DFT results

compound; symmetry; case; theory; result
Hf5AgIn4; P4/mmm; -; PET-OMat-S (machine-learned potential); "shear modulus (Hill average) 46.12 GPa; Young's modulus (Hill average) 119.6 GPa; elastic constant C11 151.2 GPa; elastic constant C12 73.98 GPa; elastic constant C13 70.16 GPa; elastic constant C33 149.3 GPa"
tetragonal ordered Ge0.125Si0.875; No. 115; -; GFN1-xTB (tight binding); "shear modulus (Hill average) 44.32 GPa; Young's modulus (Hill average) 112.9 GPa; elastic constant C11 149.2 GPa; elastic constant C12 39.05 GPa; elastic constant C13 61.62 GPa"
cubic Ba2SrMoO6 (barium strontium molybdenum oxide); No. 225; -; DFT (LDA); "shear modulus (Hill average) 44.14 GPa; Young's modulus (Hill average) 118.5 GPa; elastic constant C11 260.5 GPa; elastic constant C12 57.57 GPa; elastic constant C44 23.32 GPa"
monoclinic GaInAl2N4 (gallium indium aluminum nitride); No. 12; -; DFT-r2SCAN; "shear modulus (Hill average) 154.3 GPa; Young's modulus (Hill average) 380.3 GPa; Poisson's ratio (Hill average) 0.232; longitudinal speed of sound in a polycrystal 8.369 km/s; transverse speed of sound in a polycrystal 4.941 km/s"
tetragonal Ni-Pt-Co compound NiPtCo6; No. 129; -; EAM (force field); "shear modulus (Hill average) 59.15 GPa; Young's modulus (Hill average) 160.2 GPa; elastic constant C11 223.0 GPa; elastic constant C12 161.4 GPa; elastic constant C13 164.9 GPa; elastic constant C33 220.5 GPa"
rhombohedral Ti3Ru4Sb (titanium ruthenium antimonide); No. 166; -; SevenNet-0 (machine-learned potential); "shear modulus (Hill average) 46.21 GPa; Young's modulus (Hill average) 129.0 GPa; elastic constant C11 283.3 GPa; elastic constant C12 189.9 GPa; elastic constant C13 164.4 GPa; elastic constant C33 255.0 GPa"
Rb3CoH6; Fm-3m; -; DFT (LDA); "shear modulus (Hill average) 18.20 GPa; Young's modulus (Hill average) 45.45 GPa; elastic constant C11 61.02 GPa; elastic constant C12 14.67 GPa; elastic constant C44 15.47 GPa"
orthorhombic Zr-In-Sn compound ZrInSn; No. 63; -; PET-MAD-S 1.6 (machine-learned potential); "shear modulus (Hill average) 49.30 GPa; Young's modulus (Hill average) 123.1 GPa; Poisson's ratio (Hill average) 0.248; longitudinal speed of sound in a polycrystal 4.311 km/s; transverse speed of sound in a polycrystal 2.495 km/s; elastic Debye temperature 291.2 K"
monoclinic Mg3Nb2O8 (magnesium niobium oxide); No. 12; -; MACE-MPA-0+D3(BJ) (machine-learned potential); "shear modulus (Hill average) 52.91 GPa; Young's modulus (Hill average) 136.7 GPa; Poisson's ratio (Hill average) 0.291; longitudinal speed of sound in a polycrystal 6.619 km/s; transverse speed of sound in a polycrystal 3.591 km/s; elastic Debye temperature 520.5 K"
orthorhombic Cr-Pt compound CrPt; No. 51; in the VPt lattice; PET-OMat-S (machine-learned potential); "shear modulus (Hill average) 79.24 GPa; Young's modulus (Hill average) 169.1 GPa; Poisson's ratio (Hill average) 0.067; longitudinal speed of sound in a polycrystal 3.446 km/s; transverse speed of sound in a polycrystal 2.348 km/s; elastic Debye temperature 314.1 K"
tetragonal Ti-Ru-Pt compound Ti3Ru2Pt; No. 123; -; MACE-MPA-0 (machine-learned potential); "shear modulus (Hill average) 43.89 GPa; Young's modulus (Hill average) 122.2 GPa; elastic constant C11 239.9 GPa; elastic constant C12 158.3 GPa; elastic constant C13 177.7 GPa; elastic constant C33 205.0 GPa"
chlorothiazide form I (C7H6ClN3O4S2); -; -; r2SCAN+D3(BJ); "shear modulus (Hill average) 9.22 GPa; Young's modulus (Hill average) 23.59 GPa; Poisson's ratio (Hill average) 0.279"
Al2SSe2; Cc; -; DFT-PBEsol; "shear modulus (Hill average) 21.81 GPa; Young's modulus (Hill average) 53.13 GPa; Poisson's ratio (Hill average) 0.218; longitudinal speed of sound in a polycrystal 4.200 km/s; transverse speed of sound in a polycrystal 2.522 km/s"
Li3Y3Pd2PtSi3; Cm; Cm order; PET-OMAD-S (machine-learned potential); "shear modulus (Hill average) 28.51 GPa; Young's modulus (Hill average) 78.20 GPa; highest zone-centre vibration of the computed cell 377.3 cm⁻¹; energy relative to the Imm2 order -0.222 meV/atom; Poisson's ratio (Hill average) 0.371; longitudinal speed of sound in a polycrystal 4.599 km/s"
SnTe2; Fd-3m; -; SevenNet-l3i5 (machine-learned potential); "shear modulus (Hill average) 6.09 GPa; Young's modulus (Hill average) 16.32 GPa; elastic constant C11 22.27 GPa; elastic constant C12 14.45 GPa; elastic constant C44 8.19 GPa; Poisson's ratio (Hill average) 0.341"
hexagonal MgZrTe2 (magnesium zirconium telluride); No. 194; -; SOGGA11; "shear modulus (Hill average) 33.57 GPa; Young's modulus (Hill average) 86.56 GPa; elastic constant C11 100.1 GPa; elastic constant C12 43.16 GPa; elastic constant C13 55.02 GPa"
monoclinic BaPbHgO2Cl2; No. 8; -; DFT-r2SCAN; "shear modulus (Hill average) 14.65 GPa; Young's modulus (Hill average) 38.70 GPa; Poisson's ratio (Hill average) 0.321; longitudinal speed of sound in a polycrystal 2.920 km/s; transverse speed of sound in a polycrystal 1.500 km/s"
trigonal InAl3SbAs3; No. 156; in the GaAl3SbAs3 lattice; DFT-r2SCAN; "shear modulus (Hill average) 35.66 GPa; Young's modulus (Hill average) 93.37 GPa; elastic constant C11 132.9 GPa; elastic constant C12 60.16 GPa; elastic constant C13 46.77 GPa"
tetragonal Ag3AlS4 (silver aluminum sulfide); No. 121; -; MACE-MPA-0 (machine-learned potential); "shear modulus (Hill average) 8.83 GPa; Young's modulus (Hill average) 25.31 GPa; elastic constant C11 66.80 GPa; elastic constant C12 60.77 GPa; elastic constant C13 59.35 GPa; elastic constant C33 71.39 GPa"
tetragonal C6H8FNS2; No. 76; -; SevenNet-0+D3(BJ) (machine-learned potential); "shear modulus (Hill average) 2.74 GPa; Young's modulus (Hill average) 7.61 GPa; elastic constant C11 13.61 GPa; elastic constant C12 12.15 GPa; elastic constant C13 10.57 GPa; elastic constant C33 11.51 GPa"
orthorhombic Rb2AgCl (rubidium silver chloride); No. 63; -; DFT-PBEsol; "shear modulus (Hill average) 6.64 GPa; Young's modulus (Hill average) 16.82 GPa; Poisson's ratio (Hill average) 0.267; longitudinal speed of sound in a polycrystal 2.449 km/s; transverse speed of sound in a polycrystal 1.380 km/s; elastic Debye temperature 136.6 K"
rhombohedral Hf-Ta-Mn compound Hf2TaMn3; No. 166; -; MACE-MPA-0 (machine-learned potential); "shear modulus (Hill average) 67.01 GPa; Young's modulus (Hill average) 180.4 GPa; elastic constant C11 293.6 GPa; elastic constant C12 124.9 GPa; elastic constant C13 146.7 GPa; elastic constant C33 346.4 GPa"
Cd3Sn3Se4Te2; C2/m; -; PET-OMAD-S (machine-learned potential); "shear modulus (Hill average) 24.60 GPa; Young's modulus (Hill average) 64.34 GPa; Poisson's ratio (Hill average) 0.308; longitudinal speed of sound in a polycrystal 3.611 km/s; transverse speed of sound in a polycrystal 1.904 km/s; elastic Debye temperature 214.5 K"
rhombohedral Y-Hf-Zn-Al compound Y3HfZn2Al6; No. 160; -; PET-OMat-S (machine-learned potential); "shear modulus (Hill average) 62.47 GPa; Young's modulus (Hill average) 149.6 GPa; elastic constant C11 167.4 GPa; elastic constant C12 39.04 GPa; elastic constant C13 41.49 GPa; elastic constant C33 162.8 GPa"
orthorhombic Nb-Sn compound NbSn2; No. 70; in the WSn2 lattice; SevenNet-0 (machine-learned potential); "shear modulus (Hill average) 25.96 GPa; Young's modulus (Hill average) 71.46 GPa; Poisson's ratio (Hill average) 0.376; longitudinal speed of sound in a polycrystal 3.916 km/s; transverse speed of sound in a polycrystal 1.744 km/s; elastic Debye temperature 210.9 K"
cubic Pb2AlNbO6 (lead aluminum niobium oxide); No. 225; -; DFT (LDA); "shear modulus (Hill average) 102.0 GPa; Young's modulus (Hill average) 261.6 GPa; elastic constant C11 317.5 GPa; elastic constant C12 141.0 GPa; elastic constant C44 112.4 GPa"
orthorhombic LaSc2O4 (lanthanum scandium oxide); No. 63; -; SevenNet-0 (machine-learned potential); "shear modulus (Hill average) 54.29 GPa; Young's modulus (Hill average) 144.3 GPa; Poisson's ratio (Hill average) 0.329; longitudinal speed of sound in a polycrystal 6.298 km/s; transverse speed of sound in a polycrystal 3.177 km/s; elastic Debye temperature 452.0 K"
monoclinic RuFeP4 (ruthenium iron phosphide); No. 10; -; DFT-PBEsol; "shear modulus (Hill average) 154.4 GPa; Young's modulus (Hill average) 369.2 GPa; Poisson's ratio (Hill average) 0.196; longitudinal speed of sound in a polycrystal 8.363 km/s; transverse speed of sound in a polycrystal 5.144 km/s"
monoclinic Ag2CuS2 (silver copper sulfide); No. 14; -; PET-OMAD-S (machine-learned potential); "shear modulus (Hill average) 9.78 GPa; Young's modulus (Hill average) 28.11 GPa; Poisson's ratio (Hill average) 0.437; longitudinal speed of sound in a polycrystal 3.645 km/s; transverse speed of sound in a polycrystal 1.218 km/s; elastic Debye temperature 159.5 K"
orthorhombic MgAl2Te4 (magnesium aluminum telluride); No. 40; in the MgGa2Te4 lattice; DFT-r2SCAN; "shear modulus (Hill average) 16.31 GPa; Young's modulus (Hill average) 41.59 GPa; Poisson's ratio (Hill average) 0.275; longitudinal speed of sound in a polycrystal 3.507 km/s; transverse speed of sound in a polycrystal 1.954 km/s"
orthorhombic Fe-Pd-Pt-Ni compound FePd2PtNi4; No. 47; -; EAM (force field); "shear modulus (Hill average) 53.82 GPa; Young's modulus (Hill average) 146.2 GPa; Poisson's ratio (Hill average) 0.358; longitudinal speed of sound in a polycrystal 4.568 km/s; transverse speed of sound in a polycrystal 2.148 km/s; elastic Debye temperature 310.7 K"
Cd2Zn2STe3; R3m; on the lattice of Mg2Zn2STe3; PET-OMat-S (machine-learned potential); "shear modulus (Hill average) 15.88 GPa; Young's modulus (Hill average) 42.81 GPa; elastic constant C11 67.31 GPa; elastic constant C12 34.81 GPa; elastic constant C13 33.22 GPa; elastic constant C33 88.42 GPa"